Simulation summary

- grain-boundary diffusion of N along the (20$\bar{2}$1)[1$\bar{2}$10] symmetric tilt boundary of hcp Ru: DFT (PBEsol) (remark: the same calculation in r2SCAN missed its lab check) Q along [1$\bar{2}$10] (formation + migration) 0.96 eV, Q along [10$\bar{1}$$\bar{4}$] (formation + migration) 2.34 eV, activation energy difference relative to bulk diffusion, along the easiest direction -0.11 eV, Q$_{gb}$ − Q$_v$ + E$_{seg}$ (minimum over directions, E$_{seg}$ < 0 for segregation) -1.42 eV